Simulation summary

According to RPBE, a single Mo adatom on Pt(111) under 3% of biaxial tension (remark: the same calculation in r2SCAN+rVV10 missed its lab check on metal adatoms; the program warned about an electronic state) has an adsorption energy from the free atom (negative if bound) of -4.889 eV.
According to r²SCAN, an O atom (bonded to 4 In; 1.70 Å from the defect) at an O vacancy (charge +2; the missing O was bonded to 3 In; nearest metals In at 2.0 Å, In at 2.1 Å, In at 2.2 Å, In at 3.4 Å and In at 3.6 Å) in amorphous In2O3 (remark: such values missed their lab check; a learned potential made the glass) has a quadrupole coupling C_Q of ¹⁷O of -2.86 MHz and a field-gradient asymmetry η of 0.88.
According to PBEsol on HSE06 geometries, Be on C's site next to S on C's site in C (space group Fd-3m) (charge -1, spin 1/2, about Cs symmetry, nucleus: C with 3 C at 1.51 to 1.55 Å and 1 S at 1.70 Å, 1.7 Å from the atom with the most spin, mean of 2 alike) has an isotropic ¹³C hyperfine coupling a of 57.4 MHz, an axial ¹³C hyperfine coupling b (A∥ = a + 2b) of 3.17 MHz and a net spin on the atom (in its Voronoi cell) of 0.044 electrons.
According to DD-PBE0 on HSE06 geometries, Sb on the Hf site in zircon-type HfSiO4 (charge 0, spin 1/2, about D2d symmetry, nucleus: O with 1 Si at 1.63 Å, 1 Sb at 2.15 Å and 1 Hf at 2.23 Å, 2.15 Å from the atom with the most spin, mean of 4 alike) (remark: this charge is never the stable one; the sign means little, as η is near 1) has a quadrupole coupling eQVzz/h of ¹⁷O of 4.09 MHz.